Computed values

[DFT-HSE06] WBr2Cl2 (C2/m): magnitude of the largest W magnetic moment within atomic spheres = 1.13 Bohr magnetons
[DFT-HSE06] orthorhombic Fe1 O4 Pt1 (Cmmm): magnitude of the largest Fe magnetic moment within atomic spheres = 3.90 Bohr magnetons, magnitude of the largest Pt magnetic moment within atomic spheres = 0.20 Bohr magnetons, magnitude of the largest O magnetic moment within atomic spheres = 0.18 Bohr magnetons
[DFT-HSE06] triclinic Ca2 Fe1 Np1 O6 (P-1): magnitude of the largest Fe magnetic moment within atomic spheres = 3.35 Bohr magnetons, magnitude of the largest Np magnetic moment within atomic spheres = 1.13 Bohr magnetons
[DFT-HSE06] monoclinic F7 Fr2 W1 (C2/c): magnitude of the largest W magnetic moment within atomic spheres = 0.46 Bohr magnetons